First-principles data

Q: What does AM05 give for the (110) surface plane of B2 nickel monoaluminide (4.0 Å film)?
A: The density of states N(E) averaged over approximately E_F ± 0.2 eV is 0.747 states/eV per atom.

Q: What does GGA-PBEsol give for hexagonal LaCu2 in P6/mmm, hexagonal?
A: The density of states N(E) averaged over approximately E_F ± 0.2 eV is 0.607 states/eV per atom and the mean Fermi speed is 5.447 10⁵ m/s.

Task: estimate the optB86b-vdW result for a nanosheet of monoclinic SnMoS4 in Cm, monoclinic (2 layers).
Answer: density of states N(E) averaged over approximately E_F ± 0.2 eV 0.342 states/eV per atom

Task: estimate the GGA-PBE result for a (110) slab of lithium aluminide (about 11 Å thick, with Cd for the outermost Li) (remark: doubtful).
Answer: density of states N(E) averaged over approximately E_F ± 0.2 eV 0.331 states/eV per atom

Q: What does GGA-PBE give for the (110) surface of RuFe in Pm-3m (4.2 Å film)?
A: The density of states N(E) averaged over approximately E_F ± 0.2 eV is 1.465 states/eV per atom, the spin polarization near E_F is 6.54 % and the maximum atom-resolved spin moment is 2.790 μ_B.

Task: estimate the GGA-PBE result for tetragonal RhNiAl2 in P4/mmm, tetragonal.
Answer: density of states N(E) averaged over approximately E_F ± 0.2 eV 0.418 states/eV per atom and mean Fermi speed 4.790 10⁵ m/s

Q: What does GGA-PBEsol give for hexagonal TaWN2 in P-6m2, hexagonal?
A: The density of states N(E) averaged over approximately E_F ± 0.2 eV is 0.413 states/eV per atom and the mean Fermi speed is 5.642 10⁵ m/s.

Q: What does LDA give for the (001) surface of Mo in Im-3m (9.4 Å film)?
A: The density of states N(E) averaged over approximately E_F ± 0.2 eV is 1.040 states/eV per atom.

Q: What does r²SCAN give for the (110) surface plane of tetragonal Fe3Ni2 in I4/mmm, tetragonal (7.1 Å film)?
A: The density of states N(E) averaged over approximately E_F ± 0.2 eV is 0.986 states/eV per atom, the spin polarization near E_F is -69.86 % and the maximum atom-resolved spin moment is 3.166 μ_B.

Task: estimate the GGA-PBEsol result for the (010) surface plane of orthorhombic PdNiSi2 in Pmc2_1, orthorhombic (17.5 Å film).
Answer: density of states N(E) averaged over approximately E_F ± 0.2 eV 0.407 states/eV per atom

Task: estimate the r²SCAN+D3(BJ)+SOC result for the (100) surface plane of tetragonal ThRu2Ge2 in I4/mmm, tetragonal (6.4 Å film).
Answer: density of states N(E) averaged over approximately E_F ± 0.2 eV 0.791 states/eV per atom

Q: What does LDA give for the (100) surface of TiTaAl4 in P2/m (6.0 Å film)?
A: The density of states N(E) averaged over approximately E_F ± 0.2 eV is 0.579 states/eV per atom.

Q: What does GGA-PBE give for the (001) surface plane of fcc palladium (3.9 Å film)?
A: The density of states N(E) averaged over approximately E_F ± 0.2 eV is 2.069 states/eV per atom.

Task: estimate the rev-vdW-DF2 result for the (010) surface plane of orthorhombic AuCuSn2 in Pnnm, orthorhombic (10.9 Å film).
Answer: density of states N(E) averaged over approximately E_F ± 0.2 eV 0.428 states/eV per atom

Q: What does PW91 give for the (100) surface plane of tetragonal PtNiSi in I-4m2, tetragonal (9.7 Å film)?
A: The density of states N(E) averaged over approximately E_F ± 0.2 eV is 0.426 states/eV per atom.

Task: estimate the revPBE result for a (111) slab of diiridium phosphide (about 10 Å thick, with Ru for the outermost Ir).
Answer: density of states N(E) averaged over approximately E_F ± 0.2 eV 0.799 states/eV per atom